DFT results

Q: What does r2SCAN with semicore states give for an O atom (bonded to 3 In at 2.04 to 2.06 Å) in a-InZnO (In:Zn = 2:1) (defect-free, quenched sample 7) (remark: such values missed their lab check; a learned potential made the glass)?
A: The NQCC C_Q for ¹⁷O is 4.88 MHz.

Task: estimate the DD-PBE0 on HSE06 geometries result for Sn on Hf's site next to Y on Hf's site in monoclinic HfO2 (P21/c) (charge 0, spin 1/2, about C1 symmetry, nucleus: O with 3 Hf at 2.05 to 2.13 Å, 2.74 Å from the atom with the most spin).
Answer: ¹⁷O isotropic hyperfine coupling constant -2.97 MHz, ¹⁷O dipolar hyperfine coupling T (A∥ = a_iso + 2T) -4.15 MHz and net unpaired spin inside the atomic Voronoi polyhedron 0.022 electrons

Q: What does r2SCAN with semicore states give for an O atom (bonded to 1 In and 2 Ga at 1.80 to 2.18 Å) in a-InGaO (In:Ga = 1:5) (defect-free, quenched sample 6) (remark: such values missed their lab check; a learned potential made the glass)?
A: The NQCC C_Q for ¹⁷O is 5.24 MHz.

Q: What does HSE06 ΔSCF on r2SCAN+rVV10 geometries give for a Cl atom (bonded to As of the surface) of reacted Cl2 (split into Cl (on As) and Cl (on Ga)) on clean GaAs(110) slab (coverage 0.74 per nm²) (remark: its lab check passed, but had no case like this; other products may be lower)?
A: The BE(Cl 2p3/2) relative to E_vac of the surface prior to adsorption (single-line experimental calibration) is 203.67 eV.

Q: What does LAK on r2SCAN geometries give for a Zn atom (neighbours O at 1.93, 2.02 and 2.06 Å; H at 1.63 Å; nearest metal Zn at 3.20 Å; 1.63 Å from the defect) at an O vacancy holding one H (charge -1; as H on metal; the missing O was bonded to 2 In and 2 Zn; nearest metals Zn at 1.7 Å, In at 1.9 Å, Zn at 2.2 Å, In at 2.4 Å and Zn at 3.3 Å) in amorphous In-Ga-Zn-O (In:Ga:Zn = 3:1:1) (remark: such values missed their lab check; a learned potential made the glass; it may ionize in a larger cell; metals trap two of the electrons, and in HSE06 such forms are almost never as stable as charge +1)?
A: The ⁶⁷Zn quadrupole coupling constant (C_Q) is -20.2 MHz and the EFG asymmetry parameter η is 0.36.

Task: estimate the PBEsol ΔSCF on r2SCAN+rVV10 geometries result for a C atom (in C9H24N3Zr; bonded to 2 H, N and C; one of 3 alike) of the adsorbed product of the step O-H* + Zr(NEtMe)4 → O-Zr(NEtMe)3* + HNEtMe on hydroxylated α-Al₂O₃(0001) surface with 15.3 bridging OH groups per nm² (coverage 0.73 per nm²) (remark: not checked against measurements; the product may have lower forms).
Answer: ΔE_B C 1s (ref. C bonded to 2 H, N and C in gaseous TEMAZ) -1.41 eV

Q: What does RPBE + dilute-defect thermodynamics give for Al6Re (Cmcm) (0.2 at.% excess Al) (remark: the same calculation in r2SCAN missed its lab check on diffusion in compounds; a lower path may exist; may depend on the cell's size)?
A: The effective diffusion activation energy parallel to a at 300 °C, divacancy mechanism, including formation and migration terms is 4.30 eV.

Task: estimate the RPBE result for cubic Fe (iron) (Im3̄m) (in shear on (112) along [11-1], other stresses relaxed) (remark: functionals differ widely for this metal).
Answer: true stress in shear at 1.4% strain 0.94 GPa, true stress in shear at 3.5% strain 2.33 GPa, true stress in shear at 7% strain 4.35 GPa, true stress in shear at 10.5% strain 6.20 GPa, true stress in shear at 14% strain 8.00 GPa and true stress in shear at 17.5% strain 9.68 GPa

Q: What does r2SCAN give for an In atom (bonded to 5 O; 3.72 Å from the defect) at interstitial H (charge -1; as a hydroxyl; nearest metals In at 2.6 Å, In at 2.7 Å, In at 2.7 Å, In at 2.8 Å and In at 2.9 Å) in amorphous In2O3 (remark: not checked against measurements; a learned potential made the glass; it may ionize in a larger cell; metals trap two of the electrons, and in HSE06 such forms are almost never as stable as charge +1; includes a lasting rearrangement of the glass; without the cell's charged background, about 0.2 eV higher per unit of positive charge; with the core hole its sign may differ)?
A: The initial-state In 1s binding energy relative to the average for indium in the defect-free film is 0.31 eV and the change in the atom's initial-state In 1s binding energy on introducing the defect is 0.03 eV.

Q: What does HSE06 give for a Mnᵢ center in Ge (germanium) (at the measured lattice, charge +1, spin 2, about C3v symmetry, nucleus: Mn with 10 Ge at 2.46 to 2.89 Å, part of the defect and with the most spin)?
A: The net unpaired spin inside the atomic Voronoi polyhedron is 3.957 electrons, the s-orbital spin population in the atom's PAW sphere is 0.026 electrons, the p-projected spin magnetization within the atom's PAW sphere is 0.024 electrons and the d-orbital spin population in the atom's PAW sphere is 3.770 electrons.

Q: What does r2SCAN+rVV10 with HSE06 band edges + a hydrogenic model with r2SCAN's band mass give for an Agᵢ center in monoclinic arsenic tritelluride (in the growth that favours it most, with chemical potentials relative to the elements of -0.12 eV for Ag) (remark: a lower state may be missing; not checked against measurements)?
A: The defect formation energy ΔH_D,q (q = 0, E_F = E_V) is 0.97 eV.

Q: What does HSE06 on r2SCAN geometries give for an O atom (bonded to 3 In; 2.45 Å from the defect) at an O vacancy (charge +2; the missing O was bonded to 3 In and 1 Ga; nearest metals In at 2.4 Å, In at 2.4 Å, Ga at 2.5 Å, In at 2.6 Å and Ga at 3.1 Å) in a-InGaO (In:Ga = 1:1) (remark: such values missed their lab check; a learned potential made the glass; includes a lasting rearrangement of the glass)?
A: The NQCC C_Q for ¹⁷O is 4.30 MHz.

Q: What does HSE06 give for a vacant O site near the interface of orthorhombic-phase Hf₀.₅Zr₀.₅O₂(100) on amorphous SiO₂ (1.9 Å into the amorphous SiO2 from interface 1) (remark: one site in one model; the defect moves or rebonds away from this site; a nearby site is lower; a lower state of another sort isn't counted; this method missed its lab check)?
A: The (+2/0) charge transition level above the VBM of orthorhombic Hf₀.₅Zr₀.₅O₂ is 2.43 eV.

Q: What does PBE0-D3(BJ) on r2SCAN+rVV10 geometries give for the reaction Si-N + HCl → Si-Cl + H-N of one molecule with one Si-N bond in silicon-rich hydrogenated amorphous silicon nitride (SiN:H) with 13% H (modelled as Si52N56H16) (at one 1.73 Å bond picked as typical, with the attacked Si bonded to 1 H, 2 N and 1 Si, and the leaving N to 3 Si at angles of 108° and 127° to the bond) (remark: the same calculation in r2SCAN+rVV10 missed its lab check on reaction energies; the glass is a bond-switching model; the attacked bond doesn't fully break)?
A: The product-state energy with the free molecule plus empty glass as the zero of energy (negative = more stable) is 0.79 eV.

Task: estimate the one-shot HSE06 on r2SCAN+rVV10 orbitals and geometries result for a vacuum-separated ZrO₂ (1̄11) slab containing 6 cation layers and constructed from the monoclinic structure (space group P21/c) (bare, doped with 2 Sc for Zr and 1 O vacancy per 44 Å² cell, dopants in the middle layers) (remark: not checked against measurements; the k-mesh can miss a band edge).
Answer: surface ionization potential on the side where the vacuum level lies higher 7.60 eV, IE (lower-E_vac face) 7.48 eV, electron affinity (E_vac − E_C), higher-E_vac face 2.62 eV, electron affinity χ at the face with the lower vacuum level 2.50 eV and theoretical VBM–CBM gap (counting any surface states) 4.98 eV

Q: What does LAK on r2SCAN geometries give for a Zn atom (bonded to 4 O at 1.93 to 2.00 Å) in a-GaZnO (Ga:Zn = 1:5) (defect-free, quenched sample 4) (remark: such values missed their lab check; a learned potential made the glass)?
A: The ⁶⁷Zn quadrupole coupling constant (C_Q) is -16.3 MHz.

Q: What does TASK on r2SCAN+rVV10 geometries give for a shorted capacitor of polar (Pca21) HfO2 (001) between Ti-ended TiN(111) electrodes (8 cation planes thick, rock-salt TiN strained to fit the film, abrupt single-domain model, polarization counted from cubic fluorite, with 1/2 F added for each outermost cation at its top interface) (remark: not checked against measurements)?
A: The shift in the average of the top and bottom electron barriers on switching the polarization from down to up is -0.41 eV.

Q: What does HSE06 at r2SCAN's lattice give for Al_{Zn}–Ag_{Zn} in ZnO (zinc oxide) (charge 0, C1 symmetry, local vibrational mode: the 3rd highest of 8) (remark: its lab check passed, but had no case like this)?
A: The harmonic vibrational wavenumber is 685 cm-1.

Q: What does PBEsol on HSE06 geometries give for Fᵢ–B_{Ge} in zinc-blende Si₀.₅Ge₀.₅ (an ordered alloy, charge -1, spin 1/2, about Cs symmetry, nucleus: Ge with 4 Si at 2.40 to 2.41 Å, 3.25 Å from the atom with the most spin) (remark: this charge is never the stable one; probably depends on the cell's size)?
A: The net unpaired spin inside the atomic Voronoi polyhedron is 0.020 electrons.

Q: What does RPBE//r2SCAN+rVV10 give for the reaction Zr-O-H* + GaMe3 → Zr-O-GaMe2* + CH4 (next cycle's ligand exchange; following O-H* + ZrCl4 → O-ZrCl3* + HCl and then O-ZrCl3* + H2O → O-ZrCl2(OH)* + HCl and then O-ZrCl2(OH)* + H2O → O-ZrCl(OH)2* + HCl and then O-ZrCl(OH)2* + H2O → O-Zr(OH)3* + HCl; the grafted Zr is bonded to one O and one OH of the surface) on α-cristobalite SiO2(101) with 4.9 single silanols per nm² (1.63 nm² cell) (remark: r2SCAN+rVV10 missed its lab check on barriers)?
A: The barrier height ΔE‡ referenced to the adsorbed reactant state is 0.72 eV, the barrier height measured from the separated reactants is 0.85 eV, the transition-state energy relative to the adsorbed products is 1.50 eV and the overall kinetic barrier (largest E_later − E_earlier over all pairs of states, counting desorption) is 0.85 eV.

Q: What does r2SCAN with HSE06 band edges give for a N_{O} center in Aurivillius-phase strontium bismuth tantalate (Cmc2₁) (on the 8b site with 1 Ta neighbours at a mean 1.89 Å, in the growth that favours it most, with chemical potentials relative to the elements of -1.03 eV for N and -2.25 eV for O) (remark: an unsure finite-size correction; not checked against measurements)?
A: The defect formation energy ΔH_D,q (q = +5, E_F = E_V) is -6.16 eV.

Q: What does HSE06 give for N on O's site with added H near the interface of amorphous HfO2 on amorphous In3GaZn2O8 (6.4 Å into the amorphous In3GaZn2O8 from interface 1) (remark: one site in one model; the glass itself may hold the carrier; the passivant doesn't stay bonded at the defect; includes a wider rearrangement of the stack; its depth differs with its charge; this method missed its lab check)?
A: The thermodynamic transition level ε(+6/+4) relative to the valence band maximum of amorphous In₃GaZn₂O₈ is 0.79 eV.

Q: What does r2SCAN+rVV10 give for a polar Pca2_1 Hf₀.₅Zr₀.₅O₂(111) slab between the (0001) faces of two ruthenium electrodes shorted together (6 cation planes thick, ordered alloy, hcp Ru strained to fit the film, abrupt single-domain model, polarization counted from cubic fluorite, with V in place of all the outermost cations and 1/2 O added for each outermost cation at its top interface, polarized away from the top interface, planes counted from the interface that the polarization points away from) (remark: not checked against measurements)?
A: The layer-resolved density of states at E_F for cation layer 1 is 1.5 per eV per cation, the layer-resolved density of states at E_F for cation layer 2 is 0.014 per eV per cation, the layer-resolved density of states at E_F for cation layer 3 is 0.00064 per eV per cation, the layer-resolved density of states at E_F for cation layer 4 is 0.00032 per eV per cation, the layer-resolved density of states at E_F for cation layer 5 is 0.0055 per eV per cation and the layer-resolved density of states at E_F for cation layer 6 is 0.11 per eV per cation.

Task: estimate the r2SCAN on r2SCAN+rVV10 geometries result for the reaction Sn-O + CH3OH → Sn-OCH3 + H-O of one molecule with one Sn-O bond in a-SnO₂ (at the bond with the lowest transition state found) (remark: barely checked against measurements; a learned potential made the glass; probably about 0.2 eV too low, to judge by coupled cluster on molecules; the search is unsure in glasses with a metal; the molecule may have easier ways to react; the attacked bond doesn't fully break; includes the molecule's move from another atom, where it may react more easily).
Answer: barrier height from the molecule's lowest-energy configuration adjacent to the bond 0.66 eV

Task: estimate the PBEsol ΔSCF on r2SCAN+rVV10 geometries result for a surface Ti atom (bonded to 8 Si, and to P of the adsorbate; 0.1 Å below the adsorbate-free surface's top heavy atom) beside intact adsorbed PCl3 on bare C54-TiSi2(001) (coverage 0.64 per nm²) (remark: its lab check passed, but had no case like this; the thin slab distorts; the surface is metastable, as it has a lower form; its calibration, in a metal, may not carry over; at best metastable, as a reacted form is lower).
Answer: Ti 2p3/2 core-level binding energy relative to E_F (calibrated against one experimental peak) 453.43 eV

Task: estimate the HSE06 on r2SCAN+rVV10 geometries result for HfO₂ (Pca2₁) doped with Ce at 12.5% of the cation sublattice ((001) film at -2% biaxial strain, one quasi-random Hf28Ce4O64 cell, uniform polarization reversal with oxygen crossing the cation planes, through Pbcm) (remark: not checked against measurements).
Answer: ferroelectric switching barrier 167.6 meV per formula unit

Task: estimate the r2SCAN+rVV10 result for La-doped polar orthorhombic ZrO₂ (Pca2₁) with La on 6.25% of cation sites and charge-compensating vacancies on 1.56% of O sites ((001) film at 0% biaxial strain, one quasi-random Zr30La2O63 cell, uniform polarization reversal through the tetragonal structure) (remark: not checked against measurements).
Answer: ferroelectric switching barrier 44.3 meV per formula unit, energy difference between the reversed and initial states at fixed dopant positions 39.1 meV per formula unit and c-axis spontaneous polarization, half the polarization change on switching 44.3 μC/cm2

Task: estimate the HSE06 on r2SCAN geometries result for Si3Ge (P-4m2) with Tl on 2.08% of the Si sites (7.5×10²⁰ cm⁻³) (ordered alloy, periodic array of neutral dopants, site beside 2 Si and 2 Ge, at the undoped r2SCAN lattice, site symmetry mm2, no spin-orbit coupling) (remark: not checked against measurements; another form is close in energy, and other methods may prefer it).
Answer: depth of the Fermi level below the VBM (pristine host, same hole density, compensating jellium) 0.295 eV

Task: estimate the r2SCAN ΔSCF on r2SCAN+rVV10 geometries result for an O atom (in C5H7NiO2; bonded to C and Ni; one of 2 alike) of the adsorbed product of the step Si-H* + Ni(acac)2 → Si-Ni(acac)* + Hacac on H-terminated Si(100)-(2×1) (one H per dimer atom) (coverage 0.85 per nm²) (remark: its lab check passed, but had no case like this; the product may have lower forms).
Answer: BE(O 1s) relative to E_vac of the surface prior to adsorption (single-line experimental calibration) 535.80 eV

Task: estimate the RPBE result for an O vacancy near the interface of the (001) face of monoclinic HfO₂ on amorphous SiO₂ (6.0 Å into the amorphous SiO2 from interface 1, total charge 0, reaction: Si-Si + NH3 → Si-NH2 + H-Si) (remark: one path at one site in one model; not checked against measurements).
Answer: forward reaction barrier 1.88 eV, reverse barrier 2.04 eV and ΔE_rxn -0.16 eV

Q: What does r2SCAN+rVV10//rev-vdW-DF2 give for CH2CH2I adsorbed on Ir(111) precovered with 3.1 acac per nm² (1.61 nm² cell, acac: acetylacetonate) (remark: the same calculation in rev-vdW-DF2 missed its lab check on clean surfaces; the layer rearranges into a higher form than its reference, and a lower one may exist; an adsorbed state may be short-lived; the layer has a lower arrangement that the search missed; the search may have missed a lower arrangement of the layer)?
A: The formation energy E_f with respect to gaseous CH₄, HI and H₂ is 1.11 eV.

Q: What does r2SCAN ΔSCF on r2SCAN+rVV10 geometries give for a surface O atom (bonded to Ga, and to W of the adsorbate; 0.2 Å below the adsorbate-free surface's top heavy atom; one of 2 alike) beside the adsorbed product of the step O-H* + O-WF5* → (O)2WF4* + HF (earlier: WF6 binds at O-H and loses F as HF) on amorphous InGaZnO4 with 6.9 OH per nm² (coverage 0.86 per nm²) (remark: its lab check passed, but had no case like this; one small patch, and a learned potential made the glass; the surface is metastable, as it has a lower form; the product may have lower forms)?
A: The BE(O 1s) relative to E_vac of the surface prior to adsorption (single-line experimental calibration) is 536.64 eV, the E_B(O 1s) − E_B(substrate O 1s) is 2.09 eV, the initial-state contribution to the substrate-referenced oxygen 1s binding-energy shift is 1.56 eV and the O 1s final-state shift vs. the substrate line is 0.53 eV.